Computed values

Rb$_{2}$KBF$_{6}$ (Fm$\bar{3}$m) by r²SCAN => magnetization M 0.00 Bohr magnetons per atom
LuCo$_{3}$Ge$_{2}$ (P6/mmm) by r²SCAN => magnetization M 0.00 Bohr magnetons per atom
CeY$_{2}$Pt$_{3}$ (Cmcm) by r²SCAN (remark: the magnetic order is undecided) => maximum local moment m$_{max}$ 0.80 Bohr magnetons, magnetization 0.00 T, unsigned degree of spin polarisation at E$_{F}$ 0.0 %, magnetic energy difference ΔE = E$_{other}$ − E$_{FM}$ (lowest-energy other order) -1 meV per magnetic atom
Ba$_{3}$Mn(CN)$_{3}$ (P6$_{3}$/m) by PBE => atomic volume 21.2 Å³ per atom